- PSnTe<sub>3</sub> [P2<sub>1</sub>/m]: r²SCAN mean bond length between the P site and its 6 nearest neighbours 2.848 angstrom
- P<sub>8</sub>S<sub>5</sub>Se [C2/m]: r2SCAN+D3(BJ) mean bond length between the P site and its 6 nearest neighbours 2.660 angstrom
- ordered La4PTe2Se0.5S0.5 [C2/m]: r²SCAN mean bond length between the P site and its 6 nearest neighbours 2.965 angstrom